Computed values

formula	symmetry	theory	electronic density of states near the Fermi level (within about 0.4 eV) [states/eV per atom]
AlAsIn₃N₃	Pm	OFR2	0.146